Simulation summary

With PBEsol, we obtain for AlN: AlN with 3 N, 1 Sc and 1 Si added, and 2 Al removed, in charge state +1, structure 759b6d an E_rel (start = 0) of 0.42 eV.
With PBEsol, we obtain for Si: silicon with 1 Al added and 3 Si removed, in charge state +1, structure 1121c9 an E_rel (start = 0) of -0.53 eV.
With r²SCAN, we obtain for HfO2: monoclinic HfO2 with 1 C and 2 F added, structure 7cd82e an E_rel (start = 0) of -0.69 eV.
Calculations on Ge: germanium with 2 C added and 3 Ge removed, structure e70e41 with r²SCAN yield an E_rel (start = 0) of -0.67 eV.
With PBEsol, we obtain for GaN: GaN with 1 Al and 2 H added, and 1 Ga removed, in charge state +2, structure c8a7fa an E_rel (start = 0) of -0.23 eV.
With PBEsol, we obtain for WSe2: monolayer WSe2 with 3 Si added and 2 Se removed, structure df3c56 an E_rel (start = 0) of -0.38 eV.
Calculations on ZrO2: monoclinic ZrO2 with 1 C and 1 Y added, and 1 Zr removed, in charge state −1, structure a8faf2 with PBEsol yield an E_rel (start = 0) of -0.57 eV.
Calculations on GaAs: GaAs with 2 N and 1 H added, and 2 As and 1 Ga removed, in charge state −2, structure 252f67 with r²SCAN yield an E_rel (start = 0) of 0.56 eV.
With PBEsol, we obtain for Ru: the Ru(0001) surface with 2 C and 2 O added, structure 691966 an E_rel (start = 0) of -0.67 eV.
With PBEsol, we obtain for SiC: 4H-SiC with 3 C and 1 H added, and 1 Si removed, in charge state +1, structure 1fb3d9 an E_rel (start = 0) of -9.18 eV.
With PBEsol, we obtain for InP: InP with 3 P removed, in charge state +1, structure b85b01 an E_rel (start = 0) of -0.28 eV.